First-principles data

| formula | symmetry | case | functional | O vacancy formation energy E$_{vac}$ at the surface [eV] |
|---|---|---|---|---|
| LiGeVO4 | Imma | element: O | r2SCAN+U | 3.31 |
| spinel cobalt manganite | - | - | r2SCAN+U | 3.20 |
| sodium neodymium iron oxide (NaNd$_2$FeO$_6$) | P2$_1$/c, monoclinic | element: O | r2SCAN+U | 0.10 |
| titanium vanadium molybdenum oxide (TiV$_2$MoO$_{10}$) | Pmn2$_1$, orthorhombic | element: O | r2SCAN+U | 2.90 |
| magnesium nickel oxide (Mg$_5$Ni$_2$O$_8$) | Immm, orthorhombic | element: O | r2SCAN+U | 2.43 |
| W9PoO28(O2) | P-1 | - | r2SCAN+U | 3.99 |
| strontium nickel oxide (Sr$_3$Ni$_2$O$_6$) | R$\bar{3}$c, rhombohedral | element: O | r2SCAN meta-GGA | 1.81 |
| thallium strontium oxide (Tl$_2$SrO$_4$) | Pnma, orthorhombic | element: O | r2SCAN meta-GGA | 0.55 |
| cobalt vanadium oxide (CoVO$_4$) | Cmcm, orthorhombic | element: O | r2SCAN+U | 0.33 |
| magnesium nickel oxide (MgNiO$_3$) | R$\bar{3}$, rhombohedral | element: O | r2SCAN+U | 1.19 |
| mullite-type Bi$_2$Fe$_4$O$_9$ | - | - | r2SCAN+U | 2.36 |
| orthorhombic Fe$_2$W$_3$O$_{12}$ | - | element: O | r2SCAN+U | 4.03 |
| magnesium tungsten oxide (MgW$_2$O$_6$) | Pmn2$_1$, orthorhombic | - | r2SCAN+U | 4.27 |
| hafnium pyrovanadate (HfV$_2$O$_7$) | Pmmn, orthorhombic | element: O | r2SCAN+U | 4.70 |
| iron titanium oxide (FeTi$_3$O$_8$) | Immm, orthorhombic | element: O, face: (1 0 0) | r2SCAN+U | -0.73 |
| orthorhombic PZO | - | - | r2SCAN meta-GGA | 4.47 |